Simulation summary

r2SCAN molecular dynamics gives the recoil ejection of F from the surface of originally bare monoclinic ZrO2(-111) on which O has been replaced by 2 F at 0.8 per nm² (8.194 eV primary knock-on atom F, 0.18 Å deeper than the outermost atom, 2 F–Zr bonds to the slab, directed along the normal toward vacuum, 1.33 nm² cell, 0 K, one simulation) (remark: the fragment may still share charge with the slab where its flight was stopped) a force pulling the F back (at 6.01 fs) of 2.67 eV/Å, a force pulling the F back (at 12.57 fs) of 2.72 eV/Å, a force pulling the F back (at 18.66 fs) of 2.30 eV/Å, a force pulling the F back (at 26.87 fs) of 1.69 eV/Å, a force pulling the F back (at 36.12 fs) of 1.22 eV/Å and a force pulling the F back (at 44.61 fs) of 0.92 eV/Å.